compound, space group, case, theory, remark, result, observed
Cr3 Fe1 Mn2 O8, "R-3m, rhombohedral", "temperature: 300, mass of: Mn, mass: 75.0", "Boltzmann equation in r²SCAN+U, with Mn's mass set to 75", without scattering by spins, "mean lattice thermal conductivity at 300 K by the Boltzmann equation in r2SCAN+U, with one element's mass changed 24.72 W/(m K); lattice thermal conductivity in its best direction at 300 K by the Boltzmann equation in r2SCAN+U, with one element's mass changed 24.96 W/(m K); lattice thermal conductivity in its worst direction at 300 K by the Boltzmann equation in r2SCAN+U, with one element's mass changed 24.23 W/(m K); ratio of the best direction's lattice thermal conductivity to the worst's at 300 K by the Boltzmann equation in r2SCAN+U, with one element's mass changed 1.03; mean lattice thermal conductivity with one isotope of each element at 300 K by the Boltzmann equation in r2SCAN+U, with one element's mass changed 24.82 W/(m K); lattice thermal conductivity along a at 300 K by the Boltzmann equation in r2SCAN+U, with one element's mass changed 24.96 W/(m K)", -
half-Heusler LiZnAs, -, -, strained cells' stresses (r²SCAN+rVV10), -, "longitudinal modulus, as AMSET was given it 127 GPa", -
Cu1 Mg2 O8 V2, "P2_1/c, monoclinic", -, derived from displacements and Berry phases for the dielectric response (r²SCAN+U), -, lowest polar vibration 130 cm⁻¹, -
Cs2 O5 Ti2, "C2/m, monoclinic", -, DFT-r2SCAN, -, net magnetic moment 0.00 μB/atom, -
Ni2In-type CaF2, -, -, DFT-r2SCAN, -, electronic permittivity 2.43, CaF2 (Fm-3m): electronic permittivity = 2.05
ordered Mg0.5Cd0.5BeSe2, "I-42m, tetragonal", -, r²SCAN+rVV10, -, formation energy -0.94 eV/atom, -
Cu2SnSe2S, Cc, (110) surface, DFT-r2SCAN, -, surface energy 0.37 J/m2, -
Al2CTe, I-42d, -, DFT-HSE06, -, calculated band gap 1.37 eV, -
Cu3 Fe1 Na4 O8, "P-1, triclinic", -, r²SCAN+U, -, volume 10.9 Å³/atom, -
LaMoO3, Pnma, temperature: 300, DFT-HSE06, -, share of the heat-carrying phonons' scattering that is by four-phonon collisions at 300 K by the Boltzmann equation in HSE06 7.4 %; free path beyond which half of the heat is carried at 300 K by the Boltzmann equation in HSE06 39.0 nm, -
chalcopyrite-type ZnSnP2, -, -, r²SCAN+rVV10, -, formation energy -0.26 eV/atom, formation enthalpy = -0.224 eV/atom
AgAsSe, Pnma, -, "r²SCAN+rVV10, from the Fermi surface", -, mean plasma frequency 0.97 eV, -